[ωB97M-V/SMD//B3LYP-D4] aqueous Si–Ge scission in a SiH2(GeH3)-GeH3 cluster used to model SiGe (H2O as the attacking species, ethylenediamine as the promoter), 3 further explicit waters, etchant at 1 mol/L, associative path (remark: this method missed its lab check; no saddle was found, so a constrained structure stands in for it): electronic energy of the second transition state relative to the separated reactants (Si-Ge breaks) = -1.4 kJ/mol
[ωB97M-V/SMD//B3LYP-D4] the aqueous cleavage of the Si-Si bond of SiF-Si at a corner of a ten-atom cage cut from silicon and capped with H, as on a (111) face (a cluster model of silicon) by OH⁻, 3 further explicit waters, etchant at 1 mol/L, associative path (remark: this method missed its lab check; no saddle was found, so a constrained structure stands in for it): electronic energy of the second transition state relative to the separated reactants (Si-Si breaks) = -69.2 kJ/mol
[ωB97M-V/SMD//B3LYP-D4] oxidation of the Ga–N bond in the GaN cluster model Ga(OH)2(H2O)-NH2 by H2O2 in aqueous solution, 3 further explicit waters, etchant at 1 mol/L, multistep oxidation (remark: this method missed its lab check; probably too high, as this functional overestimates saddles with a long O-O bond; includes the metal's uptake of water; the metal may hold too few waters): electronic energy of the second transition state relative to the separated reactants (N-O forms, Ga-N breaks, O-O breaks and H transfer) = 110.2 kJ/mol
[ωB97M-V/SMD//B3LYP-D4] aqueous cleavage of the Ga-O bond of Ga(OH)2(H2O)-OGa(OH)2(H2O) (a cluster model of Ga2O3) by oxalic acid, 3 further explicit waters, etchant at 1 mol/L, a path on which the metal first binds the new group (remark: this method missed its lab check; no saddle was found, so a constrained structure stands in for it; includes the metal's uptake of water; the metal may hold too few waters; forms with a further bridge, which can be much lower, were left out): electronic energy of the second transition state relative to the separated reactants (Ga-O forms) = -92.2 kJ/mol
[ωB97M-V/SMD//B3LYP-D4] aqueous cleavage of the Ge-H bond of GeH(GeH3)2-H (a cluster model of germanium) by water (helped by ethylenediamine), 3 further explicit waters, etchant at 1 mol/L, associative path (remark: this method missed its lab check; no saddle was found, so a constrained structure stands in for it): electronic energy of the second transition state relative to the separated reactants (Ge-H breaks) = 106.1 kJ/mol
[ωB97M-V/SMD//B3LYP-D4] aqueous-phase reaction in which HO2⁻ oxidizes the Ge-Ge bond of the germanium model cluster GeH(OH)2-GeH3, 3 further explicit waters, etchant at 1 mol/L, multistep oxidation (remark: this method missed its lab check; probably too high, as this functional overestimates saddles with a long O-O bond): electronic energy of the second transition state relative to the separated reactants (Ge-O forms, Ge-Ge breaks, O-O breaks and H transfer) = 20.5 kJ/mol
[ωB97M-V/SMD//B3LYP-D4] aqueous cleavage of the B-O bond of [B(OH)F2-OSiH3]⁻ (a cluster model of borosilicate glass) by water (helped by H3PO4), 3 further explicit waters, etchant at 1 mol/L, dissociative path (remark: this method missed its lab check; no saddle was found, so a constrained structure stands in for it): electronic energy of the second transition state relative to the separated reactants (B-O forms) = 3.5 kJ/mol
[ωB97M-V/SMD//B3LYP-D4] aqueous cleavage of the Ti-N bond of Ti(OOH)(OH)2-NHTi(OH)3 (a cluster model of titanium nitride in peroxide) by HF with H3O⁺, 3 further explicit waters, etchant at 1 mol/L, its parts already together, a path on which the metal first binds the new group (remark: this method missed its lab check; no saddle was found, so a constrained structure stands in for it; includes the metal's uptake of water; the metal may hold too few waters; forms with a further bridge, which can be much lower, were left out): electronic energy of the second transition state relative to the separated reactants (Ti-N breaks) = -90.8 kJ/mol
[ωB97M-V/SMD//B3LYP-D4] reaction Sn(OH)3-OSn(OH)2CH3 + H3PO4 (aqueous Sn–O cleavage, tin-oxo resist cluster model), 3 further explicit waters, etchant at 1 mol/L, a path on which the metal first binds the new group (remark: this method missed its lab check; no saddle was found, so a constrained structure stands in for it; includes the metal's uptake of water; the metal may hold too few waters; forms with a further bridge, which can be much lower, were left out): electronic energy of the second transition state relative to the separated reactants (Sn-O breaks) = -131.3 kJ/mol
[ωB97M-V/SMD//B3LYP-D4] Si-Ge bond breaking by HF2⁻(aq) in SiGe modeled as a SiH(GeH3)2-GeH3 cluster, 3 further explicit waters, etchant at 1 mol/L, associative path (remark: this method missed its lab check; no saddle was found, so a constrained structure stands in for it): electronic energy of the second transition state relative to the separated reactants (Si-Ge breaks) = 37.8 kJ/mol
[ωB97M-V/SMD//B3LYP-D4] Si–Si bond scission in SiH2(SiH3)-SiH3 (Si cluster model) by aqueous F⁻ in the presence of NH4⁺, 3 further explicit waters, etchant at 1 mol/L, its parts already together, associative path (remark: this method missed its lab check; no saddle was found, so a constrained structure stands in for it): electronic energy of the second transition state relative to the separated reactants (Si-Si breaks) = 49.0 kJ/mol